First-principles data

We ran HSE on the point defect Co<sub>Ga</sub> in InGaZnO<sub>4</sub> (space group P2/m) (Ga and Zn ordered in rows, charge -1, spin 3/2, about Cs symmetry, nucleus: O with 2 Zn at 1.94 Å, 1 Co at 2.00 Å and 1 Ga at 2.01 Å, 2.0 Å from the atom with the most spin) and found that its ¹⁷O A<sub>iso</sub> is -12.8 MHz, its anisotropic part b of the ¹⁷O hyperfine interaction (A∥ = a<sub>iso</sub> + 2b) is -2.44 MHz, its ¹⁷O quadrupolar coupling constant C<sub>Q</sub> is 0.73 MHz, its asymmetry parameter of the electric-field-gradient (EFG) tensor is 0.45, its atomic spin population (Voronoi partitioning) is 0.054 electrons and its PAW-sphere s spin population of the atom is 0.004 electrons.
We ran DD-PBE0 on HSE06 geometries on the point defect Pd<sub>Hf</sub> in monoclinic HfO<sub>2</sub> (space group P2<sub>1</sub>/c) (charge -3, spin 1/2, about C1 symmetry, nucleus: Pd with 4 O at 2.09 to 2.26 Å, part of the defect and with the most spin) and found that its atomic spin population (Voronoi partitioning) is 0.763 electrons.